crystal, space group, system, method, remark, result
amorphous Zr2Al2O7, -, "reaction Zr-O + H2O → Zr-OH + H-O of one molecule with one Zr-O bond, at one 2.23 Å bond picked for a low transition state, with the attacked Zr bonded to 7 O, and the leaving O to 3 Zr at angles of 87° and 146° to the bond", rev-vdW-DF2 on r2SCAN+rVV10 geometries, the same calculation in r2SCAN+rVV10 missed its lab check on reaction energies; a learned potential made the glass; other bonds change too; the search is unsure in glasses with a metal; the molecule falls apart with no barrier, E(product) − E(empty glass) − E(free molecule) -0.80 eV
bare m-HfO2(-111) surface, -, "O atom (in OH; bonded to H, and to Hf of the surface; accepting an H bond from O) of reacted H2O (split into OH (on Hf) and H (on O)), coverage 0.76 per nm²", r2SCAN+rVV10, other products may be lower, bonded O–H distance 0.96 Å; adsorbate–surface O–Hf bond length 2.03 Å; H···A hydrogen-bond length (accepted from O) 1.80 Å; z − z(top heavy atom of the adsorbate-free surface) 0.7 Å
bare Ru(0001), -, "reaction Ru(cymene)(chd) → Ru(cymene)* + chd* (Ru(cymene)(chd) = (1,3-cyclohexadiene)(p-cymene)ruthenium) at a full inhibitor layer of aniline (bound by aniline → C6H6N* + ½ H2; 1.9 per nm²), 1.57 nm² cell, gas at 10 Pa", transition-state theory on optB88-vdW//r2SCAN+rVV10, "not checked against measurements; a spectator ligand has slipped on or left its metal; from a constrained structure, not a true saddle; its electronic state is in doubt; the product can fall back, so it assumes a further step that takes 1 s; with estimated vibrations", "log10 of the site-normalized net reaction rate in s⁻¹ at 150 °C, with competing channels neglected -17.5; log10 of the site-normalized net reaction rate in s⁻¹ at 250 °C, with competing channels neglected -16.9; log10 of the site-normalized net reaction rate in s⁻¹ at 350 °C, with competing channels neglected -16.6"
interstitial H near the strained-Si0.75Ge0.25/Si(001) interface (pseudomorphic), -, "8.3 Å into the Si0.75Ge0.25 from interface 1, bonded to 2 Si at charge +1, bonded to 1 Si at charge -1, Fermi level at the VBM of Si0.75Ge0.25, against H2 molecules", HISS, one site in one model; not checked against measurements, defect formation energy E_f for q = +1 0.94 eV; defect formation energy E_f for q = 0 1.89 eV; defect formation energy E_f for q = -1 2.36 eV
"wurtzite AlN alloyed with Sr and Ge at 4.17% and 4.17% of the cation sites, respectively", -, "stress-free, one quasi-random Al44Sr2Ge2N48 cell", r2SCAN+rVV10, -, CN_eff(Al) 4.0; average length of bonds to Al 1.896 Å; CN_eff(Sr) 4.0; average length of bonds to Sr 2.336 Å; CN_eff(Ge) 4.0; average length of bonds to Ge 1.877 Å
the gas-phase reaction Sn(OiPr)4 → SnH(OiPr)3 + Me2CO, -, -, ωB97M(2)//PBE0-D3(BJ), not checked against measurements, single-step enthalpy barrier at 298 K 181.4 kJ/mol
zinc-blende AlAs, F-43m, "interstitial Si, charge +2, no free-carrier scattering, 1e20 defects/cm³", HSE06 (partly with r2SCAN force constants) + T-matrix and Boltzmann transport, the same calculation in r2SCAN missed its lab check on dopants that give free carriers; the defect's scattering is probably a little low, average rate of phonon scattering by defects at 0.5 THz from bond-stiffness changes alone 0.040 ns⁻¹; average rate of phonon scattering by defects at 1 THz from bond-stiffness changes alone 1.1 ns⁻¹; average rate of phonon scattering by defects at 1.5 THz from bond-stiffness changes alone 31 ns⁻¹; average rate of phonon scattering by defects at 2 THz from bond-stiffness changes alone 170 ns⁻¹; average rate of phonon scattering by defects at 3 THz from bond-stiffness changes alone 86 ns⁻¹; average rate of phonon scattering by defects at 4 THz from bond-stiffness changes alone 75 ns⁻¹
indium gallium zinc oxide, R3m, "point defect Si_In, ordered model, charge +1, no free-carrier scattering, 1e20 defects/cm³, averaged over directions", PBEsol (partly with r2SCAN force constants) + T-matrix and Boltzmann transport, "the same calculation in r2SCAN missed its lab check on dopants that give free carriers; the defect's scattering is probably a little low; the real, disordered material conducts heat much less well", lattice contribution to the thermal conductivity at 200 K 33.8 W m⁻¹ K⁻¹; lattice contribution to the thermal conductivity at 400 K 14.8 W m⁻¹ K⁻¹; lattice contribution to the thermal conductivity at 600 K 9.43 W m⁻¹ K⁻¹